compound	symmetry	method	remark	enthalpy of mixing ΔH<sub>mix</sub> from the R32 end members V<sub>3</sub>Mo<sub>3</sub>Si<sub>2</sub> and Nb<sub>3</sub>Mo<sub>3</sub>Si<sub>2</sub> [meV per atom]
Nb5VMo6Si4	C2	DFT-LDA	doubtful: it includes the strain energy of another functional's geometry	12.11